At the r2SCAN+D3(BJ) level, monoclinic H₄MgCdO₄ (C2/m) shows a mean electron effective mass of 0.38 m_e.